Computed values

r2SCAN + spin-orbit coupling predicts that holes in the valence band of β-gallium(III) selenide has a Seebeck coefficient at 300 K (doping 1e+18 per cm³) of 504 μV/K, a Seebeck coefficient at 300 K (doping 1e+19 per cm³) of 311 μV/K, a Seebeck coefficient at 300 K (doping 1e+20 per cm³) of 149 μV/K and a Seebeck coefficient at 300 K (doping 1e+21 per cm³) of 53 μV/K.
r2SCAN + spin-orbit coupling predicts that holes in the valence band of monoclinic Ti(TeO3)2 (P2_1/c, No. 14) has a Seebeck coefficient at 300 K (doping 1e+18 per cm³) of 688 μV/K, a Seebeck coefficient at 300 K (doping 1e+19 per cm³) of 490 μV/K, a Seebeck coefficient at 300 K (doping 1e+20 per cm³) of 298 μV/K and a Seebeck coefficient at 300 K (doping 1e+21 per cm³) of 139 μV/K.
HSE06 + spin-orbit coupling predicts that holes in the valence band of monoclinic Ag(C4H4N2)(NO2) (C2/c, No. 15) has a Seebeck coefficient at 300 K (doping 1e+18 per cm³) of 641 μV/K, a Seebeck coefficient at 300 K (doping 1e+19 per cm³) of 443 μV/K, a Seebeck coefficient at 300 K (doping 1e+20 per cm³) of 249 μV/K and a Seebeck coefficient at 300 K (doping 1e+21 per cm³) of 79 μV/K.
HSE06 + spin-orbit coupling gives holes in the valence band of orthorhombic CsNa2BO3 (Pmmn, No. 59) a Seebeck coefficient at 300 K (doping 1e+18 per cm³) of 732 μV/K, a Seebeck coefficient at 300 K (doping 1e+19 per cm³) of 534 μV/K, a Seebeck coefficient at 300 K (doping 1e+20 per cm³) of 338 μV/K and a Seebeck coefficient at 300 K (doping 1e+21 per cm³) of 159 μV/K.
r2SCAN + spin-orbit coupling gives holes in the valence band of monoclinic NaEr(PO4)F (C2/m, No. 12) (remark: The holes are so heavy that they may hop rather than move in bands, which the calculation assumes) a Seebeck coefficient at 300 K (doping 1e+18 per cm³) of 789 μV/K, a Seebeck coefficient at 300 K (doping 1e+19 per cm³) of 590 μV/K, a Seebeck coefficient at 300 K (doping 1e+20 per cm³) of 393 μV/K and a Seebeck coefficient at 300 K (doping 1e+21 per cm³) of 202 μV/K.
r2SCAN + spin-orbit coupling predicts that negative charge carriers (e⁻) in monoclinic Ag2In2SeS3 (C2, No. 5) (remark: The undoped crystal's own electrons and holes change the coefficient by 10 μV/K or more up to 10¹⁸ per cm³ at 900 K, and the second set's often at heavier doping and lower temperature too. Those values hang on the gap, and on giving electrons and holes the same relaxation time. r2SCAN usually makes a gap too narrow. HSE06 gives these bands a gap of 1.36 eV) has a Seebeck coefficient at 300 K (doping 1e+18 per cm³) of -229 μV/K, a Seebeck coefficient at 300 K (doping 1e+19 per cm³) of -81 μV/K and a Seebeck coefficient at 300 K (doping 1e+20 per cm³) of -25 μV/K.
r2SCAN + spin-orbit coupling predicts that electrons in DyMgIn (P-62m) (remark: The undoped crystal's own electrons and holes change the coefficient by 10 μV/K or more up to 10²¹ per cm³ at 300 K, up to 10²¹ at 600 K and up to 10²¹ at 900 K, and the second set's often at heavier doping and lower temperature too. Those values hang on the overlap, and on giving electrons and holes the same relaxation time. r2SCAN can close a real gap. In the DFT code and without spin-orbit coupling, HSE06 gives these bands no gap) has a Seebeck coefficient at 300 K (doping 1e+18 per cm³) of -15 μV/K, a Seebeck coefficient at 300 K (doping 1e+19 per cm³) of -15 μV/K, a Seebeck coefficient at 300 K (doping 1e+20 per cm³) of -15 μV/K and a Seebeck coefficient at 300 K (doping 1e+21 per cm³) of -16 μV/K.
r2SCAN + spin-orbit coupling gives negative charge carriers (e⁻) in hexagonal YbHgSn (P6_3mc, No. 186) (remark: The undoped crystal's own electrons and holes change the coefficient by 10 μV/K or more up to 10²¹ per cm³ at 300 K, up to 10²¹ at 600 K and up to 10²¹ at 900 K, and the second set's often at heavier doping and lower temperature too. Those values hang on the overlap, and on giving electrons and holes the same relaxation time. r2SCAN can close a real gap) a Seebeck coefficient at 300 K (doping 1e+18 per cm³) of -53 μV/K, a Seebeck coefficient at 300 K (doping 1e+19 per cm³) of -53 μV/K, a Seebeck coefficient at 300 K (doping 1e+20 per cm³) of -51 μV/K and a Seebeck coefficient at 300 K (doping 1e+21 per cm³) of -38 μV/K.
HSE06 + spin-orbit coupling gives holes in Sr3(AsO4)2 (R-3m) a Seebeck coefficient at 300 K (doping 1e+18 per cm³) of 719 μV/K, a Seebeck coefficient at 300 K (doping 1e+19 per cm³) of 521 μV/K, a Seebeck coefficient at 300 K (doping 1e+20 per cm³) of 326 μV/K and a Seebeck coefficient at 300 K (doping 1e+21 per cm³) of 152 μV/K.
HSE06 + spin-orbit coupling predicts that negative charge carriers (e⁻) in rhombohedral LaBiO3 (R3c, No. 161) has a Seebeck coefficient at 300 K (doping 1e+18 per cm³) of -653 μV/K, a Seebeck coefficient at 300 K (doping 1e+19 per cm³) of -455 μV/K, a Seebeck coefficient at 300 K (doping 1e+20 per cm³) of -263 μV/K and a Seebeck coefficient at 300 K (doping 1e+21 per cm³) of -95 μV/K.
HSE06 + spin-orbit coupling predicts that negative charge carriers (e⁻) in CaC2-type barium peroxide has a Seebeck coefficient at 300 K (doping 1e+18 per cm³) of -438 μV/K, a Seebeck coefficient at 300 K (doping 1e+19 per cm³) of -244 μV/K and a Seebeck coefficient at 300 K (doping 1e+20 per cm³) of -86 μV/K.
r2SCAN + spin-orbit coupling gives holes in the valence band of orthorhombic Na2S·5H2O (Cmcm, No. 63) (remark: The holes are so heavy that they may hop rather than move in bands, which the calculation assumes) a Seebeck coefficient at 300 K (doping 1e+18 per cm³) of 773 μV/K, a Seebeck coefficient at 300 K (doping 1e+19 per cm³) of 575 μV/K, a Seebeck coefficient at 300 K (doping 1e+20 per cm³) of 377 μV/K and a Seebeck coefficient at 300 K (doping 1e+21 per cm³) of 183 μV/K.